Computed values

1. C$_{18}$H$_{15}$FO in Pc, No. 7: r²SCAN with spin–orbit coupling valence-band spin-splitting energy 0.00 meV, conduction band spin-splitting energy 0.00 meV